Simulation summary

transition-state theory on ωB97M-V//r2SCAN+rVV10 predicts that the reaction O-H* + HfCp(NMe2)3 → O-Hf(C5H5)(NMe2)2* + HNMe2 (HfCp(NMe2)3 = (cyclopentadienyl)tris(dimethylamido)hafnium) at a full inhibitor layer of benzotriazole (bound by benzotriazole + OH* → C6H4N3* + H2O; 2.1 per nm²), less one molecule per cell, on amorphous SiO2 with 4.1 OH per nm² (1.45 nm² cell, gas at 10 Pa) (remark: not checked against measurements; from a constrained structure, not a true saddle; one patch of a glass that a learned potential made; the reference layer relaxed to a lower form; the slab has a lower form; with estimated vibrations) has a log10(net TOF / s⁻¹) at 150 °C, without competing reactions of 4.1, a log10(net TOF / s⁻¹) at 250 °C, without competing reactions of 3.1 and a log10(net TOF / s⁻¹) at 350 °C, without competing reactions of 1.9.